[optB88-vdW] VMoSe3Te (P3m1): computed VBM–CBM gap = 0.00 eV